Simulation summary

We ran hybrid DFT (HSE06) on O vacancy with 2 added H atoms near the amorphous HfO₂/amorphous InGa₃Zn₂O₈ interface (a-HfO₂ side of interface 1, d = 2.0 Å) (remark: one site in one model; one charge is only metastable; the passivant doesn't stay bonded at the defect; includes a wider rearrangement of the stack; this method missed its lab check) and found that its E(+4/+2) − E_V, with E_V of amorphous InGa₃Zn₂O₈ is 3.66 eV.

We ran DFT (r2SCAN) on an O vacancy with 2 N in place of 2 O beside it near the interface of amorphous Al₂O₃ on amorphous InGa₃Zn₂O₈ (a-Al₂O₃ side of interface 1, d = 0.7 Å) (remark: one site in one model; a metastable level in HSE06; the glass itself may hold the carrier; includes a wider rearrangement of the stack; the same calculation in HSE06 missed its lab check) and found that its E(+2/+1) − E_V, with E_V of amorphous InGa₃Zn₂O₈ is 1.17 eV and its E(+1/0) − E_V, with E_V of amorphous InGa₃Zn₂O₈ is 1.11 eV.